reaction Cu(cod)* → Cu(cyclo[CH2CH2CHCHCH2CHCHCH])* + H* on Cu(111), cod: 1,5-cyclooctadiene; harmonic transition-state theory on r2SCAN+rVV10//rev-vdW-DF2 (remark: the same calculation in rev-vdW-DF2 missed its lab check on barriers; the barrier may be too low, as DFT didn't follow the whole path); log10 of the forward rate constant in s⁻¹ (200 °C): 0.3; log10 of the forward rate constant in s⁻¹ (300 °C): 2.5; log10 of the forward rate constant in s⁻¹ (400 °C): 4.1; log10 of the backward rate constant in s⁻¹ (300 °C, per site at unit coverages): 8.0
reaction Me-amd* → CH3NC(CH3)NCH2* + H* on Al/Co-terminated CoAl(110), Me-amd: N,N'-dimethylacetamidinate; harmonic transition-state theory on rev-vdW-DF2 (remark: this method missed its lab check on barriers; the program warned about an electronic state); log10 of the forward rate constant in s⁻¹ (200 °C): 9.1; log10 of the forward rate constant in s⁻¹ (300 °C): 9.5; log10 of the forward rate constant in s⁻¹ (400 °C): 9.8; log10 of the backward rate constant in s⁻¹ (300 °C, per site at unit coverages): 5.4
dissociation of adsorbed SiH2OC(CH3)(CHC(CH3)(O)) into adsorbed SiHOC(CH3)(CHC(CH3)(O)) and an adsorbed H atom on the (211) surface of Ir; harmonic transition-state theory on RPBE//rev-vdW-DF2 (remark: a pose with a barely broken bond is lower; the saddle is mainly another motion than the bond's breaking); log10 of the forward rate constant in s⁻¹ (200 °C): 9.6; log10 of the forward rate constant in s⁻¹ (300 °C): 10.1; log10 of the forward rate constant in s⁻¹ (400 °C): 10.5
dissociation of SiH2N(C(CH3)(NCH3))(CH3)* into Me-amd* and SiH2* on Ru(10-11), Me-amd: N,N'-dimethylacetamidinate; harmonic transition-state theory on rev-vdW-DF2 (remark: this method missed its lab check on barriers); log10 of the forward rate constant in s⁻¹ (200 °C): 7.5; log10 of the forward rate constant in s⁻¹ (300 °C): 8.5; log10 of the forward rate constant in s⁻¹ (400 °C): 9.3; log10 of the backward rate constant in s⁻¹ (300 °C, per site at unit coverages): 3.2
SiCl3OC(CH3)(CHC(CH3)(O))(a) fragmentation to SiCl2OC(CH3)(CHC(CH3)(O))(a) + Cl(a) on (110)-oriented CsCl-type RuSi with Ru and Si in the terminating layer; harmonic transition-state theory on optB88-vdW//rev-vdW-DF2 (remark: the same calculation in rev-vdW-DF2 missed its lab check on barriers; a lower, chelated state may have been missed); log10 of the forward rate constant in s⁻¹ (200 °C): 3.9; log10 of the forward rate constant in s⁻¹ (300 °C): 5.3; log10 of the forward rate constant in s⁻¹ (400 °C): 6.3
decomposition of adsorbed Mo(C2H4)Br3 to adsorbed MoBr3 and adsorbed C2H4 on the Mo(110) surface; harmonic transition-state theory on optB88-vdW//rev-vdW-DF2 (remark: the same calculation in rev-vdW-DF2 missed its lab check on barriers; a lower path, on which other bonds change too, may exist; a reactant or product has no intact minimum; further bonds break past the saddle); log10 of the forward rate constant in s⁻¹ (200 °C): 3.4; log10 of the forward rate constant in s⁻¹ (300 °C): 4.9; log10 of the forward rate constant in s⁻¹ (400 °C): 6.0
SiBr2Cl_ad → SiBr2_ad + Cl_ad on TiSi2(021) (C49 phase, Si termination, axes b > c > a); harmonic transition-state theory on r2SCAN+rVV10//rev-vdW-DF2 (remark: the same calculation in rev-vdW-DF2 missed its lab check on barriers; the saddle has no imaginary mode on a rigid slab; the barrier may be too low, as DFT didn't follow the whole path); log10 of the forward rate constant in s⁻¹ (200 °C): 6.8; log10 of the forward rate constant in s⁻¹ (300 °C): 7.8; log10 of the forward rate constant in s⁻¹ (400 °C): 8.5; log10 of the backward rate constant in s⁻¹ (300 °C, per site at unit coverages): 1.7
reaction TiCpCl3* → Ti(cyclo[CCHCHCHCH])Cl3* + H* on Al-terminated Al3Ti(110); harmonic transition-state theory on r2SCAN+rVV10//rev-vdW-DF2 (remark: the same calculation in rev-vdW-DF2 missed its lab check on barriers; may include the slab's own magnetism); log10 of the forward rate constant in s⁻¹ (200 °C): 3.4; log10 of the forward rate constant in s⁻¹ (300 °C): 4.9; log10 of the forward rate constant in s⁻¹ (400 °C): 6.1; log10 of the backward rate constant in s⁻¹ (300 °C, per site at unit coverages): 2.6; log10 of the reaction probability per collision from the gas (300 °C): -2.5
formation of Hhfac* and OH* from hfac* and H2O* on Rh(111), Hhfac: hexafluoroacetylacetone (enol), hfac: hexafluoroacetylacetonate; harmonic transition-state theory on rev-vdW-DF2 (remark: this method missed its lab check on barriers; the saddle is mainly another motion than the bond's breaking); log10 of the forward rate constant in s⁻¹ (200 °C, per site at unit coverages): 9.4; log10 of the forward rate constant in s⁻¹ (300 °C, per site at unit coverages): 9.6; log10 of the forward rate constant in s⁻¹ (400 °C, per site at unit coverages): 9.8; log10 of the backward rate constant in s⁻¹ (300 °C, per site at unit coverages): 11.6
Al(CH3)3* dissociation to Al(CH3)2* and CH3* on the Al-terminated θ-CuAl2(001) surface at an acac precoverage of 1.6 nm⁻², 1.83 nm² cell, acac: acetylacetonate; harmonic transition-state theory on RPBE//rev-vdW-DF2 (remark: the surface itself rearranges; may be too fast, as any rise to the separated fragments isn't counted); log10 of the forward rate constant in s⁻¹ (200 °C): 8.0; log10 of the forward rate constant in s⁻¹ (300 °C): 8.7; log10 of the forward rate constant in s⁻¹ (400 °C): 9.2
MoO2Cl2* + SiH3* -> MoO2Cl* + SiH3Cl* on Si-terminated tetragonal MoSi2 (112); harmonic transition-state theory on rev-vdW-DF2 (remark: this method missed its lab check on barriers; only an estimate, as no saddle converged); log10 of the forward rate constant in s⁻¹ (200 °C, per site at unit coverages): -21.1; log10 of the forward rate constant in s⁻¹ (300 °C, per site at unit coverages): -15.1; log10 of the forward rate constant in s⁻¹ (400 °C, per site at unit coverages): -10.8
the reaction RuCl4* + AlH2* → AlH2Cl* + RuCl3* on Al-terminated RuAl(100); harmonic transition-state theory on r2SCAN+rVV10//rev-vdW-DF2 (remark: the same calculation in rev-vdW-DF2 missed its lab check on barriers); log10 of the forward rate constant in s⁻¹ (200 °C, per site at unit coverages): 4.6; log10 of the forward rate constant in s⁻¹ (300 °C, per site at unit coverages): 6.1; log10 of the forward rate constant in s⁻¹ (400 °C, per site at unit coverages): 7.1
Al(CH3)3Cl* → Al(CH3)3* + Cl* on W(110); harmonic transition-state theory on RPBE//rev-vdW-DF2 (remark: a bond is so stretched that an adsorbate may be little more than its pieces; the barrier may be far too high, as the path may not begin at the reactant's lowest pose; further bonds break past the saddle); log10 of the forward rate constant in s⁻¹ (200 °C): 3.0; log10 of the forward rate constant in s⁻¹ (300 °C): 5.0; log10 of the forward rate constant in s⁻¹ (400 °C): 6.4
reaction TiCpCl2* + AlH(CH3)2Cl* → Ti(CH3)CpCl2* + AlH(CH3)Cl* on Al-terminated γ-TiAl(110); harmonic transition-state theory on RPBE//rev-vdW-DF2 (remark: may include the slab's own magnetism; a bond is so stretched that an adsorbate may be little more than its pieces; the barrier may be far too high, as the path may not begin at the reactant's lowest pose; only an estimate, as no saddle converged; further bonds break past the saddle); log10 of the forward rate constant in s⁻¹ (200 °C, per site at unit coverages): -6.0; log10 of the forward rate constant in s⁻¹ (300 °C, per site at unit coverages): -2.9; log10 of the forward rate constant in s⁻¹ (400 °C, per site at unit coverages): -0.7
the reaction Si2Cl6* → SiCl2SiCl3* + Cl* on Si-terminated CoSi2(111); harmonic transition-state theory on RPBE//rev-vdW-DF2 (remark: the reactant is unbound in this method, so this means little); log10 of the forward rate constant in s⁻¹ (200 °C): -1.6; log10 of the forward rate constant in s⁻¹ (300 °C): 0.9; log10 of the forward rate constant in s⁻¹ (400 °C): 2.6
MoO(HCl)N_ads → MoON_ads + HCl_ads on Mo2N(001) (β phase, Mo/N surface termination); harmonic transition-state theory on optB88-vdW//rev-vdW-DF2 (remark: the same calculation in rev-vdW-DF2 missed its lab check on barriers); log10 of the forward rate constant in s⁻¹ (200 °C): 7.5; log10 of the forward rate constant in s⁻¹ (300 °C): 8.5; log10 of the forward rate constant in s⁻¹ (400 °C): 9.2; log10 of the backward rate constant in s⁻¹ (300 °C, per site at unit coverages): 8.6
the reaction HCN* → CN* + H* on N/Ti-terminated TiN(100); harmonic transition-state theory on optB88-vdW//rev-vdW-DF2 (remark: the same calculation in rev-vdW-DF2 missed its lab check on barriers); log10 of the forward rate constant in s⁻¹ (200 °C): 6.4; log10 of the forward rate constant in s⁻¹ (300 °C): 7.8; log10 of the forward rate constant in s⁻¹ (400 °C): 8.8; log10 of the backward rate constant in s⁻¹ (300 °C, per site at unit coverages): 5.5; log10 of the reaction probability per collision from the gas (300 °C): -2.7
the reaction CHNH* → CNH* + H* on Hf/N-terminated HfN(100); harmonic transition-state theory on rev-vdW-DF2 (remark: this method missed its lab check on barriers; the program warned about an electronic state); log10 of the forward rate constant in s⁻¹ (200 °C): 1.9; log10 of the forward rate constant in s⁻¹ (300 °C): 3.8; log10 of the forward rate constant in s⁻¹ (400 °C): 5.2; log10 of the backward rate constant in s⁻¹ (300 °C, per site at unit coverages): 7.0
surface reaction IrCl(ads) + H(ads) → Ir(ads) + HCl(ads) on Si-terminated IrSi(011) (b < a < c setting); harmonic transition-state theory on optB88-vdW//rev-vdW-DF2 (remark: the same calculation in rev-vdW-DF2 missed its lab check on barriers; only an estimate, as no saddle converged); log10 of the forward rate constant in s⁻¹ (200 °C, per site at unit coverages): -4.0; log10 of the forward rate constant in s⁻¹ (300 °C, per site at unit coverages): -1.1; log10 of the forward rate constant in s⁻¹ (400 °C, per site at unit coverages): 1.0; log10 of the backward rate constant in s⁻¹ (300 °C, per site at unit coverages): 10.1
elementary step CH3NH2* + * → CH3NH* + H* on NiSi2(111) with Si termination; harmonic transition-state theory on RPBE//rev-vdW-DF2; log10 of the forward rate constant in s⁻¹ (200 °C): 3.9; log10 of the forward rate constant in s⁻¹ (300 °C): 5.4; log10 of the forward rate constant in s⁻¹ (400 °C): 6.5; log10 of the backward rate constant in s⁻¹ (300 °C, per site at unit coverages): 2.2; log10 of the reaction probability per collision from the gas (300 °C): -7.5
reaction Sc(CH3CH(CH2)CH3)Br2* → Sc(CH3C(CH2)CH3)Br2* + H* on Al/Sc-terminated Al3Sc(111); harmonic transition-state theory on optB88-vdW//rev-vdW-DF2 (remark: the same calculation in rev-vdW-DF2 missed its lab check on barriers; the barrier may be too low, as DFT didn't follow the whole path); log10 of the forward rate constant in s⁻¹ (200 °C): 8.0; log10 of the forward rate constant in s⁻¹ (300 °C): 8.9; log10 of the forward rate constant in s⁻¹ (400 °C): 9.5; log10 of the backward rate constant in s⁻¹ (300 °C, per site at unit coverages): 6.8
bond scission of adsorbed W(OH)Cl4 that gives WCl4* and OH* on Si-terminated WSi2(112) with the tetragonal crystal structure; harmonic transition-state theory on r2SCAN+rVV10//rev-vdW-DF2 (remark: the same calculation in rev-vdW-DF2 missed its lab check on barriers; the surface itself rearranges; a reactant or product has no intact minimum); log10 of the forward rate constant in s⁻¹ (200 °C): 8.5; log10 of the forward rate constant in s⁻¹ (300 °C): 9.4; log10 of the forward rate constant in s⁻¹ (400 °C): 10.0